DFT results

Within HSE06 on r2SCAN+rVV10 geometries, Ge-alloyed polar Pca2₁ ZrO2 with Ge on 6.25% of cation sites ((111) layer, +1% biaxial strain, one quasi-random Zr30Ge2O64 structure, lowest polarization-inversion path found with no constraint on the path, 32 formula units) is found to have a calculated band gap Eg (at the transition state) of 5.67 eV.
antipolar orthorhombic (Pbca) ZrO2 doped with 9.38 cat.% Si (cell and ions relaxed to zero stress, single Zr29Si3O64 SQS cell) was studied in HSE06 on r2SCAN+rVV10 geometries (remark: not checked against measurements), where its calculated band gap Eg (counting any defect levels) equals 5.06 eV.
antipolar orthorhombic (Pbca) Hf0.5Zr0.5O2 with La on 6.25% of the cation sites and compensating vacancies on 1.56% of the O sites (clamped to the polar phase's (001) plane at -3% biaxial strain, in its own lowest orientation, one quasi-random Hf15Zr15La2O63 cell) was studied in HSE06 on r2SCAN+rVV10 geometries (remark: not checked against measurements), where its calculated band gap Eg (counting any defect levels) equals 5.17 eV.
Within HSE06 on r2SCAN+rVV10 geometries, Mg-substituted ZnO (layered hexagonal, no buckling allowed, 25 cation% Mg in total, packed plane by plane into adjoining basal planes) (Zn36Mg12O48 periodic cell, no epitaxial constraint, relaxed lattice) (remark: this method missed its lab check) is found to have a calculated band gap Eg (counting any defect levels) of 2.87 eV.
Within DFT-HSE06, w-ZnO:Ca with Ca at 4.17% of cation sites (cell and ions relaxed to zero stress, single Zn46Ca2O48 SQS cell) (remark: this method missed its lab check) is found to have a calculated band gap Eg (counting any defect levels) of 2.64 eV.
lanthanum-doped wurtzite AlN, 8.33% of cation sites, column-ordered along the c direction (Al44La4N48 periodic cell, no epitaxial constraint, relaxed lattice) was studied in DFT-HSE06 (remark: this method missed its lab check), where its calculated band gap Eg (counting any defect levels) equals 4.58 eV.
Within HSE06 on r2SCAN+rVV10 geometries, wurtzite-type AlN with magnesium substituted on 8.33% and titanium on 8.33% of the cation sites ((0001) layer, 0% biaxial strain, one quasi-random Al40Mg4Ti4N48 structure, lowest polarization-inversion path found with no constraint on the path, 48 formula units) is found to have a calculated band gap Eg (at the transition state) of 3.22 eV.
P42/nmc-phase Hf0.5Zr0.5O2 whose cation sites are 6.25% Al and whose O sites are 1.56% vacant, the vacancies compensating the dopant (on a (001) polar-phase template at 0% epitaxial strain, in its own energetically favored orientation, one Hf15Zr15Al2O63 quasirandom configuration) was studied in HSE06 on r2SCAN+rVV10 geometries (remark: not checked against measurements; the tetragonal cell is distorted, and is tetragonal only on average), where its calculated band gap Eg (counting any defect levels) equals 5.64 eV.
Within HSE06 on r2SCAN+rVV10 geometries, the 180° domain wall on (10-10) in wurtzite ZnSe (the zigzag inversion boundary IDB*, at -3% biaxial strain across the polar axis) (remark: not checked against measurements; small changes of the gap are unreliable) is found to have a calculated band gap Eg (of a single domain, on the supercell's k-mesh) of 2.36 eV, a calculated band gap Eg (with the walls, on the supercell's k-mesh) of 2.43 eV, a VBM shift relative to a single domain of -0.02 eV and a ΔE_CBM (vs. single domain) of 0.05 eV.
wurtzite-type GaN with beryllium substituted on 8.33% and titanium on 8.33% of the cation sites (cell and ions relaxed to zero stress, single Ga40Be4Ti4N48 SQS cell) was studied in DFT-HSE06 (remark: this method missed its lab check), where its calculated band gap Eg (counting any defect levels) equals 3.04 eV.
Within DFT (LDA), the 8-formula-unit anatase TiO2 cell containing 1 substitutional Al_Ti and 1 interstitial H_i (most stable of the configurations tested, unstressed, P1 space group) (remark: not checked against measurements) is found to have a calculated band gap Eg of 2.09 eV.
Within r2SCAN+rVV10, m-phase HfO2 (P21/c) with a silicon content of 18.8% of all cations (cell and ions relaxed to zero stress, single Hf26Si6O64 SQS cell) (remark: not checked against measurements; the monoclinic phase is strongly distorted) is found to have a calculated band gap Eg (counting any defect levels) of 4.25 eV.
rutile TiO2 with 2 Sn for Ti in 8 formula units (one quasi-random cell, stress-free, space group P1) was studied in DFT-PBEsol (remark: not checked against measurements), where its calculated band gap Eg equals 1.88 eV.
monoclinic (P21/c) ZrO2 with Si on 6.25% of the cation sites and Ti on 6.25% of the cation sites (stress-free, one quasi-random Zr28Si2Ti2O64 cell) was studied in DFT-HSE06 (remark: not checked against measurements; the monoclinic phase is strongly distorted), where its calculated band gap Eg (counting any defect levels) equals 4.80 eV.
Within DFT-r2SCAN, wurtzite-type GaN with calcium substituted on 8.33% and silicon on 8.33% of the cation sites (cell and ions relaxed to zero stress, single Ga40Ca4Si4N48 SQS cell) (remark: the same calculation in HSE06 missed its lab check) is found to have a calculated band gap Eg (counting any defect levels) of 2.01 eV.
rutile TiO2 codoped with 1 Er_Ti and 1 F_O per 8 f.u. (most stable configuration found, cell and ions fully relaxed, Cm symmetry) was studied in DFT-PBEsol (remark: not checked against measurements; 4f levels left out), where its calculated band gap Eg equals 2.17 eV.